According to GGA-PBE, GeHfO4 (P21) has a crystal density of 3.410 g/cm^3, an avg. NN distance rNN of 1.782 Å, an a-axis length of 6.008 Å, a b-axis length of 9.801 Å, a c-axis length of 6.014 Å and a β angle of the conventional unit cell of 119.9 degrees.
According to GGA-PBEsol, the hafnium zirconium niobium oxide HfZrNb2O8 (Pmm2) has a crystal density of 7.607 g/cm^3, an avg. NN distance rNN of 2.051 Å, an a-axis length of 3.547 Å, a b-axis length of 3.547 Å, a c-axis length of 10.12 Å and an average Nb-site bond length (4 nearest neighbors) of 2.040 Å.
At the GGA-PBEsol level, the strontium zirconium tin oxide Sr2ZrSnO6 (Fm-3m) shows a crystal density of 5.811 g/cm^3, an avg. NN distance rNN of 2.212 Å, an a-axis length of 8.193 Å and an average Sr-site bond length (12 nearest neighbors) of 2.897 Å.
According to GGA-PBE, the cadmium arsenide CdAs (F-43m) has a crystal density of 5.428 g/cm^3, an avg. NN distance rNN of 2.650 Å, an a-axis length of 6.120 Å and a shortest interatomic distance involving Cd of 2.650 Å. In experiments on CdAs (orthorhombic, Pbca), the density is 6.63 g/cm³.
At the GGA-PBE level, HfTaCo6Al4 (Pmm2) shows a crystal density of 8.762 g/cm^3, an avg. NN distance rNN of 2.540 Å, an a-axis length of 3.001 Å, a b-axis length of 5.875 Å, a c-axis length of 8.823 Å and an average Hf-site bond length (14 nearest neighbors) of 2.770 Å.
According to r²SCAN, spinel Y2CdS4 (Fd-3m) ((001) in-plane biaxial strain of +1.5%) has a crystal density of 3.865 g/cm^3, an avg. NN distance rNN of 2.626 Å, a shortest center-to-vertex distance in the S coordination polyhedron of 2.583 Å, a longest S–neighbour distance in the first coordination sphere of 2.752 Å and a perpendicular strain ε⊥ along the (001) normal of -1.925 %. Experiment gives unstrained Y2CdS4 (spinel, Fd-3m) a density of 3.94 g/cm³ (X-ray density).
At the r²SCAN level, the scandium tantalum magnesium arsenide ScTaMgAs (Pmmn) shows a crystal density of 6.526 g/cm^3, an avg. NN distance rNN of 2.631 Å, an a-axis length of 3.398 Å, a b-axis length of 5.417 Å, a c-axis length of 8.989 Å and an average Mg-site bond length (6 nearest neighbors) of 3.003 Å.
According to GGA-PBEsol, HfSi2CGe2 (P3m1) has a crystal density of 6.720 g/cm^3, an avg. NN distance rNN of 2.206 Å, an a-axis length of 3.129 Å, a c-axis length of 11.42 Å and an average Hf-site bond length (10 nearest neighbors) of 2.989 Å.
According to GGA-PBE, LaTiO2Te (P4/mmm) has a crystal density of 6.075 g/cm^3, an avg. NN distance rNN of 2.389 Å, an a-axis length of 4.192 Å, a c-axis length of 5.388 Å and an average Te-site bond length (2 nearest neighbors) of 2.694 Å.
According to GGA-PBEsol, TiSnSi2O8 (Immm) has a crystal density of 5.089 g/cm^3, an avg. NN distance rNN of 1.833 Å, an a-axis length of 5.723 Å, a b-axis length of 6.280 Å, a c-axis length of 6.368 Å and an average Ti-site bond length (6 nearest neighbors) of 1.953 Å.
According to rVV10, InBN2 (Cm) has a crystal density of 5.546 g/cm^3, an avg. NN distance rNN of 1.760 Å, an a-axis length of 29.60 Å, a b-axis length of 2.768 Å, a c-axis length of 4.494 Å and a β angle of the conventional unit cell of 91.95 degrees.
According to GGA-PBEsol, the cerium zirconium oxide Ce3ZrO8 (P4/mmm) (relaxed from P-4m2) has a crystal density of 7.068 g/cm^3, an avg. NN distance rNN of 2.289 Å, an a-axis length of 3.753 Å, a c-axis length of 10.67 Å and a shortest interatomic distance involving Zr of 2.247 Å.
At the rev-vdW-DF2 level, ordered ZnS0.25Se0.75 (Pmm2) shows a crystal density of 5.307 g/cm^3, an avg. NN distance rNN of 2.513 Å, an a-axis length of 3.615 Å, a b-axis length of 3.630 Å, a c-axis length of 12.65 Å and an average distance from the Zn site to the atoms in its nearest-neighbour shell of 2.588 Å.
At the GGA-PBEsol level, Cd3SeTe2 (P3m1) shows a crystal density of 5.778 g/cm^3, an avg. NN distance rNN of 2.723 Å, an a-axis length of 4.500 Å, a c-axis length of 11.00 Å and an average Cd-site bond length (4 nearest neighbors) of 2.756 Å.
According to GGA-PBE, rock-salt RbBr has a crystal density of 3.177 g/cm^3, an avg. NN distance rNN of 3.509 Å, an a-axis length of 7.019 Å and an average Rb-site bond length (6 nearest neighbors) of 3.509 Å. Experiment gives it a density of 3.349 g/cm³ (NaCl structure, 298 K, X-ray density, X-ray diffraction) and a = 6.855 Å (rock-salt).
According to GGA-PBE, AuPO2 (R-3m) has a crystal density of 8.034 g/cm^3, an avg. NN distance rNN of 2.096 Å, an a-axis length of 3.132 Å, a c-axis length of 18.97 Å and an average P-site bond length (6 nearest neighbors) of 2.100 Å.